Calculated properties

* gaseous Ti(vinyl)Cl3, name: trichloro(vinyl)titanium: CCSD(T)//ωB97X-D3(BJ) (remark: not checked against measurements) vertical ionization potential 10.71 eV, adiabatic IP (cation undergoes rearrangement) 9.17 eV, VEA 1.83 eV, EA_ad 2.30 eV
* interstitial hydrogen in amorphous indium gallium zinc oxide (In:Ga:Zn = 1:3:6): DD-PBE0 (remark: a learned potential made the glass; not checked against measurements; some of its traps are shallow in r2SCAN, and may ionise in a larger cell) transition energy E(+1/-1), standard deviation over sites 0.22 eV, standard deviation of the (+1/-1) charge transition level over sites, after any downhill hop in each charge state 0.22 eV